Compound & Case & Theory & Mean length of the stretching bonds [Å] \\
\hline
(101) surface of α-cristobalite SiO$_{2}$ with 4.9 Q³ silanols/nm² & band of the O-H stretch of weakly hydrogen-bonded OH bonded to Si (one mode per cell) at the reacting site before the step O-Ru(C5H5)* + H2O → O-Ru(OH)* + CpH (earlier: RuCp2 binds at O-H and loses Cp as CpH), lateral cell size 1.6 nm² & GGA-PBEsol & 0.984 \\